PBEsol gives HfZr3Se8 [Amm2] a density ρ of 6.469 g/cm3, an average nearest-neighbor distance of 2.665 Å, a lattice parameter along the a axis of 4.590 Å, a b lattice parameter of 9.156 Å, a lattice constant c of 13.24 Å and a mean radius of the first coordination shell around the selenium site of 2.946 Å.
PET-OMat-S (machine-learned potential) gives KEuAg2As2 [P-3m1] an incompressibility of 35 GPa.
HSE06@PBE predicts that LaYO3 [P3m1] (+1.2% isotropic strain within the (0001) plane) has a computed lowest direct band-gap energy E_dir of 6.160 eV.
PBE predicts that CaGa2As2 [R-3m] (same cell size and shape as CaGa2Sb2) has an average nearest-neighbor distance of 2.785 Å and an As-site bond length averaged over the 3 nearest neighbours of 2.719 Å.
PBEsol gives Y2ScInN4 [I-4m2] a lowest zone-centre optic mode frequency (negative when imaginary) of 56.91 cm⁻¹.
PBE+D3 gives In2GaSb3 [C222] a volume of 33.8 Å³ per atom.
PET-OMat-S (machine-learned potential) predicts that CoNi3B2 [Fmm2] has an E_form of -0.26 eV atom⁻¹.
revPBE gives TiSiO4 [Cmmm] (+3% uniaxial strain along [001]) a volume of 9.7 Å³ per atom.